Calculated properties

one C atom replacing Si in the vicinity of the SiO2/4H-SiC(1-100) interface, at a depth of 2.8 Å in the 4H-SiC from interface 1, site bound to 4 C by HSE06 (remark: one site in one model; one charge is only metastable; this method missed its lab check; includes rebonding) => vertical level above valence band of 4H-SiC (charge -1 to 0) 1.98 eV, relaxation energy after the vertical transition (charge -1 to 0) 1.51 eV, mass-weighted displacement ΔQ between the charge states (0/-1) 5.7 amu^½ Å